First-principles data

compound	symmetry	theory	result
orthorhombic KIn2CrF6	Pnnm	r2SCAN+U	magnetic moment on the chromium atom 2.42 μB
Ba3Se2S	P-3m1	r2SCAN+rVV10	C11 73.2 GPa; C12 23.1 GPa; C13 31.3 GPa; C33 64.8 GPa; C44 33.6 GPa; C14 11.8 GPa